Calculated properties

formula	case	theory	remark	result
loss of one H atom from adsorbed CH2NC(CH3)NC to the Ru(10-15) surface, leaving CHNC(CH3)NC* and H*	-	harmonic transition-state theory on rev-vdW-DF2	this method missed its lab check on barriers	decadic logarithm of the forward rate coefficient in s⁻¹ at 200 °C 8.3; decadic logarithm of the forward rate coefficient in s⁻¹ at 300 °C 9.2; decadic logarithm of the forward rate coefficient in s⁻¹ at 400 °C 9.9; base-10 logarithm of the per-site reverse rate constant in s⁻¹ at 300 °C and unit coverages 6.7
NiSi(010) surface step CH3Cl(ad) → CH3(ad) + Cl(ad) (Ni/Si-terminated, cell edges b < a < c)	-	harmonic transition-state theory on r2SCAN+rVV10//rev-vdW-DF2	the same calculation in rev-vdW-DF2 missed its lab check on barriers	decadic logarithm of the forward rate coefficient in s⁻¹ at 200 °C 8.2; decadic logarithm of the forward rate coefficient in s⁻¹ at 300 °C 9.2; decadic logarithm of the forward rate coefficient in s⁻¹ at 400 °C 9.9; base-10 logarithm of the per-site reverse rate constant in s⁻¹ at 300 °C and unit coverages -10.9; log10 of the reactive uptake coefficient per gas-surface collision at T = 300 °C -2.1
*CH2OH → *CH2 + *OH on the Si-terminated (112) facet of tetragonal-phase WSi2	-	harmonic transition-state theory on r2SCAN+rVV10//rev-vdW-DF2	the same calculation in rev-vdW-DF2 missed its lab check on barriers	decadic logarithm of the forward rate coefficient in s⁻¹ at 200 °C 3.0; decadic logarithm of the forward rate coefficient in s⁻¹ at 300 °C 4.6; decadic logarithm of the forward rate coefficient in s⁻¹ at 400 °C 5.7
reaction Ir(EtCp)* → Ir* + (EtCp)* on Ir(211)	-	harmonic transition-state theory on optB88-vdW//rev-vdW-DF2	the same calculation in rev-vdW-DF2 missed its lab check on barriers; the saddle has no imaginary mode on a rigid slab; the barrier may be too low, as DFT didn't follow the whole path; a much lower path may exist	decadic logarithm of the forward rate coefficient in s⁻¹ at 200 °C -1.0; decadic logarithm of the forward rate coefficient in s⁻¹ at 300 °C 1.6; decadic logarithm of the forward rate coefficient in s⁻¹ at 400 °C 3.4; base-10 logarithm of the per-site reverse rate constant in s⁻¹ at 300 °C and unit coverages 1.9
reaction Ir(EtCp)* → Ir* + (EtCp)* on Al/Ir-terminated IrAl(110)	-	harmonic transition-state theory on optB88-vdW//rev-vdW-DF2	the same calculation in rev-vdW-DF2 missed its lab check on barriers; the barrier may be too low, as DFT didn't follow the whole path; a much lower path may exist; DFT didn't follow the whole path	decadic logarithm of the forward rate coefficient in s⁻¹ at 200 °C -10.9; decadic logarithm of the forward rate coefficient in s⁻¹ at 300 °C -6.8; decadic logarithm of the forward rate coefficient in s⁻¹ at 400 °C -4.0; base-10 logarithm of the per-site reverse rate constant in s⁻¹ at 300 °C and unit coverages 2.8
Si3H8* → SiH3SiH2SiH2* + H* on the Si-terminated NbSi2(10-12) surface	-	harmonic transition-state theory on rev-vdW-DF2	this method missed its lab check on barriers; it probably has a faster way to split	decadic logarithm of the forward rate coefficient in s⁻¹ at 200 °C 13.0; decadic logarithm of the forward rate coefficient in s⁻¹ at 300 °C 13.0; decadic logarithm of the forward rate coefficient in s⁻¹ at 400 °C 13.0; base-10 logarithm of the per-site reverse rate constant in s⁻¹ at 300 °C and unit coverages 6.7; log10 of the reactive uptake coefficient per gas-surface collision at T = 300 °C 0.0
CH3CHCH2* → CH3CHCH* + H* on the Si-terminated CoSi2(111) surface	-	harmonic transition-state theory on rev-vdW-DF2	this method missed its lab check on barriers; the saddle has no imaginary mode on a rigid slab	decadic logarithm of the forward rate coefficient in s⁻¹ at 200 °C 6.2; decadic logarithm of the forward rate coefficient in s⁻¹ at 300 °C 7.3; decadic logarithm of the forward rate coefficient in s⁻¹ at 400 °C 8.0; base-10 logarithm of the per-site reverse rate constant in s⁻¹ at 300 °C and unit coverages 3.5; log10 of the reactive uptake coefficient per gas-surface collision at T = 300 °C -5.1
dissociation of adsorbed NH into adsorbed H and N on Mo(321)	-	harmonic transition-state theory on optB88-vdW//rev-vdW-DF2	the same calculation in rev-vdW-DF2 missed its lab check on barriers	decadic logarithm of the forward rate coefficient in s⁻¹ at 200 °C 3.6; decadic logarithm of the forward rate coefficient in s⁻¹ at 300 °C 5.3; decadic logarithm of the forward rate coefficient in s⁻¹ at 400 °C 6.5; base-10 logarithm of the per-site reverse rate constant in s⁻¹ at 300 °C and unit coverages 2.0
acac* + CH3OH* → Hacac* + CH3O* on Rh(211)	Hacac: acetylacetone (enol), acac: acetylacetonate	harmonic transition-state theory on rev-vdW-DF2	this method missed its lab check on barriers	200 °C forward rate constant per site at unit coverages, log10(k/s⁻¹) 9.1; 300 °C forward rate constant per site at unit coverages, log10(k/s⁻¹) 9.5; 400 °C forward rate constant per site at unit coverages, log10(k/s⁻¹) 9.8; base-10 logarithm of the per-site reverse rate constant in s⁻¹ at 300 °C and unit coverages 8.3
Me-amd* + SiH2* formation from SiH2N(C(CH3)(NCH3))(CH3)* on a (111)-oriented Cu surface	Me-amd: N,N'-dimethylacetamidinate	harmonic transition-state theory on r2SCAN+rVV10//rev-vdW-DF2	the same calculation in rev-vdW-DF2 missed its lab check on barriers	decadic logarithm of the forward rate coefficient in s⁻¹ at 200 °C 5.6; decadic logarithm of the forward rate coefficient in s⁻¹ at 300 °C 6.8; decadic logarithm of the forward rate coefficient in s⁻¹ at 400 °C 7.6; base-10 logarithm of the per-site reverse rate constant in s⁻¹ at 300 °C and unit coverages 9.7
SiHF2* → SiHF* + F* on the Si-terminated (10-11) surface of hexagonal MoSi2	-	harmonic transition-state theory on r2SCAN+rVV10//rev-vdW-DF2	the same calculation in rev-vdW-DF2 missed its lab check on barriers; the surface itself rearranges; a pose with a barely broken bond is lower	decadic logarithm of the forward rate coefficient in s⁻¹ at 200 °C 11.2; decadic logarithm of the forward rate coefficient in s⁻¹ at 300 °C 11.5; decadic logarithm of the forward rate coefficient in s⁻¹ at 400 °C 11.7
reaction SiCH3* → CH3* + Si* on Si-terminated TiSi(210) (axes b < c < a)	-	harmonic transition-state theory on optB88-vdW//rev-vdW-DF2	the same calculation in rev-vdW-DF2 missed its lab check on barriers	decadic logarithm of the forward rate coefficient in s⁻¹ at 200 °C 3.9; decadic logarithm of the forward rate coefficient in s⁻¹ at 300 °C 5.6; decadic logarithm of the forward rate coefficient in s⁻¹ at 400 °C 6.8; base-10 logarithm of the per-site reverse rate constant in s⁻¹ at 300 °C and unit coverages 8.3
*SiH3SiH → *SiH3 + *SiH on the Si-terminated (110) facet of Mo5Si3	-	harmonic transition-state theory on r2SCAN+rVV10//rev-vdW-DF2	the same calculation in rev-vdW-DF2 missed its lab check on barriers; the saddle is mainly another motion than the bond's breaking	decadic logarithm of the forward rate coefficient in s⁻¹ at 200 °C 7.2; decadic logarithm of the forward rate coefficient in s⁻¹ at 300 °C 8.2; decadic logarithm of the forward rate coefficient in s⁻¹ at 400 °C 9.0; base-10 logarithm of the per-site reverse rate constant in s⁻¹ at 300 °C and unit coverages 3.8
Si2H6(a) + I(a) → SiH3SiH2(a) + HI(a) on Mo3Si(110) (Si-terminated)	-	harmonic transition-state theory on RPBE//rev-vdW-DF2	an adsorbate has partly split	200 °C forward rate constant per site at unit coverages, log10(k/s⁻¹) -2.2; 300 °C forward rate constant per site at unit coverages, log10(k/s⁻¹) 0.7; 400 °C forward rate constant per site at unit coverages, log10(k/s⁻¹) 2.7; base-10 logarithm of the per-site reverse rate constant in s⁻¹ at 300 °C and unit coverages 5.3
the reaction Rh(CH3)(PF3)2* → Rh(PF3)2* + CH3* on Al/Rh-terminated RhAl(110)	-	harmonic transition-state theory on optB88-vdW//rev-vdW-DF2	the same calculation in rev-vdW-DF2 missed its lab check on barriers	decadic logarithm of the forward rate coefficient in s⁻¹ at 200 °C 11.5; decadic logarithm of the forward rate coefficient in s⁻¹ at 300 °C 11.7; decadic logarithm of the forward rate coefficient in s⁻¹ at 400 °C 11.8; base-10 logarithm of the per-site reverse rate constant in s⁻¹ at 300 °C and unit coverages 6.7
CH3N(CH)CH2* -> CH3N(C)CH2* + H* on δ-Ni2Si(100) with Ni termination, in the b < a < c setting	-	harmonic transition-state theory on r2SCAN+rVV10//rev-vdW-DF2	the same calculation in rev-vdW-DF2 missed its lab check on barriers	decadic logarithm of the forward rate coefficient in s⁻¹ at 200 °C 4.5; decadic logarithm of the forward rate coefficient in s⁻¹ at 300 °C 6.0; decadic logarithm of the forward rate coefficient in s⁻¹ at 400 °C 7.0; base-10 logarithm of the per-site reverse rate constant in s⁻¹ at 300 °C and unit coverages 10.3